Calculations on orthorhombic Ag₆GaMg₅ in Immm with PBEsol yield an average DOS within approximately ±0.4 eV of the Fermi level of 0.263 states/eV per atom, a Hill shear modulus of 28.87 GPa, an E_VRH of 76.92 GPa, a ν (Hill average) of 0.332, a polycrystalline longitudinal sound velocity of 4.147 km s⁻¹ and an aggregate shear-wave velocity V_S of 2.078 km s⁻¹.
Calculations on rhombohedral Al₄CaCuGe₂ in R-3m with r2SCAN yield an E_form of -0.4 eV per atom.
With SOGGA, we obtain for LaPdAs in P-6m2 a C13 of 57.01 GPa, a C33 of 137.5 GPa, a C44 of 40.43 GPa, a ν (Hill average) of 0.312, a polycrystalline longitudinal sound velocity of 4.496 km s⁻¹ and an aggregate shear-wave velocity V_S of 2.350 km s⁻¹.
With r2SCAN+rVV10, we obtain for monoclinic Cl₆MgZn₂ in C2/m (-0.75% biaxial strain in the (001) plane) an E(ε) − E(0) of 0.487 meV per atom and an average in-plane stress (σ_xx + σ_yy)/2 (tensile > 0) of -0.460 GPa.